Simulation summary

compound; case; functional; remark; core-level Hf 4f7/2 binding energy (from the vacuum level of the adsorbate-free surface, calibrated to one measured line) [eV]
bare monoclinic HfO2(001); "surface Hf atom (bonded to 5 O, and to Cl of the adsorbate; 0.6 Å below the adsorbate-free surface's top heavy atom) beside intact adsorbed HfCl4, coverage 0.95 per nm²"; HSE06 ΔSCF on r2SCAN+rVV10 geometries; "its lab check passed, but had no case like this; the surface is metastable, as it has a lower form; partly dissociated, with a bond stretched by over 18%; its calibration, in a metal, may not carry over; a bond of the surface opens; less sure for a transition metal in a compound"; 22.33